DFT results

Calculations on the point defect Vac_Th⁰ in IrThSi₃ [I4mm] (25-atom supercell, elemental reference states) with r2SCAN yield a ΔEf of 3.70 eV.
With rev-vdW-DF2, we obtain for the point defect Zr_Hf⁰ in ZrHfGe₂ [R3̄m] (28-atom supercell, elemental reference states) (remark: doubtful: it includes the strain energy of another functional's geometry) a ΔEf of -0.32 eV.
Calculations on a neutral H interstitial in Sr2Pd4P3Sb [P-4m2] (30-atom cell, from the pure elements) with vdW-DF2 (remark: doubtful: it includes the strain energy of another functional's geometry) yield a ΔEf of 0.75 eV.
With PBEsol, we obtain for the point defect Vac_Na⁰ in TlNaO₂ [P6₃/mmc] (32-atom supercell, elemental reference states) a ΔEf of 3.85 eV.